Calculated properties

formula & system & functional & remark & result \\
\hline
the product complex of the gas-phase ligand exchange MgCp2 + AlCl3 → MgCpCl + AlCpCl2 & singlet & PBE0-D3(BJ)//ωB97X-D3(BJ) & not checked against measurements & enthalpy at 298 K relative to the separated reactants -136.6 kJ/mol \\
Tb-doped m-Hf0.5Zr0.5O2 (P21/c), 18.8 cat% Tb, with 4.69% compensating O vacancies & fully relaxed, single Hf13Zr13Tb6O61 SQS & DFT (LDA) & not checked against measurements & shortest edge of the pseudocubic cell 5.147 Å; middle edge of the pseudocubic cell 5.179 Å; longest edge of the pseudocubic cell 5.277 Å \\
polar orthorhombic (Pca21) Hf0.5Zr0.5O2 with Al on 6.25% of the cation sites and P on 6.25% of the cation sites & stress-free, one quasi-random Hf14Zr14Al2P2O64 cell & DFT (r2SCAN) & not checked against measurements & lattice constant a 5.282 Å; lattice constant b 5.022 Å; lattice constant c 5.089 Å \\
free monolayer of h-BN & one impact of a neutral 5 eV Cl atom, incident along the normal, on a line that passes 0.71 Å from B at the top and 0.73 Å from N at the top, slab at 0 K & r2SCAN molecular dynamics & one trajectory, not a mean & greatest depth of the Cl (below the host's highest atom, negative above it) -1.44 Å; closest approach of the projectile to any B atom 1.66 Å; closest approach of the projectile to any N atom 1.90 Å; greatest recoil energy of any of the slab's B atoms 0.62 eV; greatest recoil energy of any of the slab's N atoms 1.59 eV \\
wet-etch reaction in which aqueous OH⁻ breaks the Si-Si bond of silicon modeled as a SiH(SiH3)2-SiH3 cluster & no further explicit waters, etchant at 1 mol/L, associative path & ωB97M-V/SMD//B3LYP-D4 & this method missed its lab check; with so few waters the separated reactants lie too high, so the etchant seems too reactive & electronic energy of the reactant complex relative to the separated reactants -7.8 kJ/mol; electronic energy of the first transition state relative to the separated reactants (Si-O forms) -4.9 kJ/mol; electronic energy of the first intermediate relative to the separated reactants (adduct) -55.2 kJ/mol; electronic energy of the second transition state relative to the separated reactants (Si-Si breaks) -28.3 kJ/mol; electronic energy of the second intermediate relative to the separated reactants (with the bond broken and a new group on the center) -41.4 kJ/mol; electronic energy of the third transition state relative to the separated reactants (H transfer) -23.8 kJ/mol \\
bare, unpassivated (100) TiN & N atom (in C9H17N2Zr; bonded to 2 C and Zr, and to Ti of the surface; one of 2 alike) of the adsorbed product of the step ZrCp(NMe2)3 → Zr(C5H5)(NMe2)2* + NMe2*, coverage = 0.86/nm2 & RPBE ΔSCF on r2SCAN+rVV10 geometries & its lab check passed, but had no case like this; the program warned about the relaxation's electronic state; the product may have lower forms & core-level N 1s binding energy (from the Fermi level, calibrated to one measured line) 398.95 eV; core-level N 1s binding-energy shift (relative to the substrate's own line) 1.73 eV \\
SiBr4 adsorbed on the Si-terminated Mo3Si(110) surface precovered with 11.8 Si atoms/nm² & surface cell area 1.35 nm² & rev-vdW-DF2 & this method missed its lab check on clean surfaces; it binds differently on the clean surface & change in adsorption energy from the clean surface (positive if weaker) 0.07 eV \\
an O vacancy with added H near the interface of Al2O3 on Al0.25Ga0.75N(0001) & 0.8 Å into the amorphous Al2O3 from interface 1, the Ga face, (0001), of Al0.25Ga0.75N against Al2O3 & DFT (r2SCAN) & one site in one model; this method missed its lab check & Ga-H bond length (charge state +1) 1.662 Å; harmonic Ga-H stretch wavenumber (charge state +1) 1615 cm-1; anharmonic Ga-H stretch wavenumber (charge state +1) 1606 cm-1; harmonic Ga-D stretch wavenumber (charge state +1) 1151 cm-1; anharmonic Ga-D stretch wavenumber (charge state +1) 1146 cm-1 \\
hydroxylated anatase TiO2(001) slab with 4.7 terminally bound OH per nm² of surface & I atom (in I3Ti; bonded to Ti; accepting an H bond from O; one of 3 alike) of the adsorbed product of the step O-H* + TiI4 → O-TiI3* + HI, coverage = 0.78/nm2 & r2SCAN+rVV10 & the real surface's full reconstruction is left out; the product may have lower forms & bond length I-Ti 2.68 Å; hydrogen-bond length from H to its acceptor (accepted from O) 2.55 Å; height above the adsorbate-free surface's top heavy atom 2.1 Å \\
non-crystalline AlF3 & ligand transfer F* + Hacac → acac* + HF, which hands acac to a top Al atom (originally bonded to 5 F), 1.39 nm² surface cell & transition-state theory on HSE06-D3(BJ)//r2SCAN+rVV10 & r2SCAN+rVV10 missed its lab check on barriers; a higher saddle may lie on the way; a lower path may exist; one site of one small amorphous model; the barrier may be largely the molecule's release from another site; the products lie above the transition state & log10 of the rate constant of crossing the barrier in s⁻¹ (from the adsorbed state, 150 °C) -4.5; log10 of the rate constant of crossing the barrier in s⁻¹ (from the adsorbed state, 250 °C) -1.0; log10 of the rate constant of crossing the barrier in s⁻¹ (from the adsorbed state, 350 °C) 1.3 \\
gaseous SnCl2(NH2)2 & name: diamidodichlorotin & binary-encounter-Bethe (BEB) theory on Hartree-Fock orbitals with an ωB97M-V threshold & this method missed its lab check & peak total electron-impact ionization cross section 14.1 Å² \\
bare Si0.5Ge0.5(100), with buckled dimers (p(2×2)) & B atom (in BF2; bonded to 2 F, and to Ge of the surface) of reacted BF3 (split into BF2 (on Ge) and F (on Si)), coverage 0.82 per nm² & HSE06 ΔSCF on r2SCAN+rVV10 geometries & its lab check passed, but had no case like this; one random arrangement of the alloy; other products may be lower; less sure, as electrons probably drifted into a level that the hole pulls down & core-level B 1s binding energy (from the vacuum level of the adsorbate-free surface, calibrated to one measured line) 197.55 eV \\